Calculated properties

trigonal Ba₃NiTa₂O₉ [P-3m1] was studied in GGA-PBE, where its net magnetic moment equals 0.00 μB/atom.
orthorhombic PClF₄ [Cmcm] was studied in r²SCAN+D4, where its density equals 2.39 g/cm³ and its energy above competing phases equals 27 meV/atom.
Within r²SCAN, cubic Cs₃VTe₄ [I-43m] is found to have a net magnetic moment of 0.00 μB/atom.
tetragonal Bi₂VO₅ [I4mm] was studied in r²SCAN+rVV10, where its theoretical least direct gap equals 1.20 eV.